Calculated properties

## Ni₂Si (space group Pnma), Re_Ni center, lowest-energy inequivalent site, rich limits bounded by the elemental phases or spontaneous vacancy formation, competing compounds not considered
PBEsol on r2SCAN geometries results
remark: not checked against measurements
solution energy (Ni-rich, Re from bulk Re): 1.16 eV
solution energy (Si-rich, Re from bulk Re): 0.22 eV

## a-In–Ga–Zn–O with cation ratio In:Ga:Zn = 4:1:1, Zn atom (bonded to 4 O; 3.00 Å from the defect) at an O vacancy (charge +2; the missing O was bonded to 2 In and 1 Ga; nearest metals In at 2.3 Å, Ga at 2.6 Å, In at 2.8 Å, Zn at 3.0 Å and In at 3.8 Å)
LAK on r2SCAN geometries results
remark: such values missed their lab check; a learned potential made the glass
quadrupole coupling C_Q of ⁶⁷Zn: -27.4 MHz

## fluorinated C-type Y₂O₃(111), 9.3 F per nm², etch step *YF2 + *O + HF(g) + HF(g) → *YF2-F + *O-H + HF(g) (HF splitting its H-F bond over YF2 and O, with a second HF as the proton's relay), r(Y–O) 2.20, 2.22, 2.28 and 2.33 Å, r(Y–F) 2.29 and 2.38 Å in the initial state, 1.94 nm² cell
RPBE//r2SCAN+rVV10 results
remark: not checked against measurements; the surface has many forms, and lower ones may exist
co-adsorption energy of both molecules before reaction (negative if bound): -0.38 eV
reaction energy (from the separated reactants to the separated products): -1.00 eV
reaction energy (from the separated reactants to the adsorbed products, before desorption): -1.56 eV
desorption energy of the gaseous product: 0.55 eV

## gas-phase dissociation As(NH2)(OtBu)2⁺ → As(NH2)(OtBu) + OtBu⁺ (rearranged)
ωB97M-V//ωB97X-D3(BJ) results
remark: not checked against measurements
dissociation energy at 0 K: 0.95 eV

## a-In–Ga–Zn–O with cation ratio In:Ga:Zn = 3:2:1, metal atom (of those within 4 Å) whose 1s level changes most at interstitial H (charge +1)
HSE06 ΔSCF on r2SCAN geometries results
remark: not checked against measurements; a learned potential made the glass; without the cell's charged background, about 0.2 eV higher per unit of positive charge; some sites include a lasting rearrangement of the glass
core-level In 3d binding-energy shift (relative to its element's mean in the defect-free film, lowest of 12 sites where that is In): -0.27 eV
core-level In 3d binding-energy shift (relative to its element's mean in the defect-free film, highest of 12 sites where that is In): 0.72 eV
core-level Zn 2p binding-energy shift (relative to its element's mean in the defect-free film, mean over 4 sites where that is Zn): 0.39 eV
core-level Zn 2p binding-energy shift (relative to its element's mean in the defect-free film, lowest of 4 sites where that is Zn): 0.18 eV
core-level Zn 2p binding-energy shift (relative to its element's mean in the defect-free film, highest of 4 sites where that is Zn): 0.69 eV

## an extra Mn atom in amorphous Si2N2O, mean over cells' lowest sites
r2SCAN+rVV10 on r2SCAN geometries results
remark: not checked against measurements; a learned potential made the glass; the guest binds to a flaw of the glass in some cells
transition level above valence band (+2/+1): 1.26 eV
transition level above valence band (+1/0): 1.34 eV

## NbB₂ (space group P6/mmm), Be diffusion via vacancies, on the Nb sublattice, in a pair with one Nb vacancy
optB86b-vdW on r2SCAN geometries results
remark: not checked against measurements; activation energies built on it missed their lab check
migration barrier (within the (001) plane): 5.18 eV
upper bound on the migration barrier (in all three dimensions): 7.18 eV
top of the highest hop in which the guest moves (above the lowest guest-vacancy pair): 5.18 eV

## AlP (F-43m) with a substitutional oxygen concentration of 1.5×10²¹ cm⁻³ (6.25% of the phosphorus sublattice), neutral dopant in a 3m configuration, repeated periodically, cell clamped at the dopant-free r2SCAN lattice, SO coupling ignored
TASK on r2SCAN geometries results
remark: not checked against measurements; one dopant per cell can't show mixed charge states
number of free carriers per dopant in the host's bands: 0.00